| compound | space group | method | volume [A^3/atom] |
|---|---|---|---|
| Ca₃AsBr₃ | Pm3̄m, No. 221 | r2SCAN+D3(BJ) | 29 |